First-principles data

Compound, Case, Method, Remark, "Core-level Mo 3d5/2 binding energy (from the Fermi level, calibrated to one measured line) [eV]", Core-level Mo 3d5/2 binding-energy shift (relative to the substrate's own line) [eV]
adsorbate-free Mo(110), "surface Mo atom (bonded to H and 10 Mo; level with the adsorbate-free surface's top heavy atom; one of 2 alike) beside reacted H2O (split into OH (on Mo) and H (on Mo)), surface concentration Γ = 0.89 nm⁻²", RPBE ΔSCF on r²SCAN+rVV10 geometries, other products may be lower, 227.64, -0.25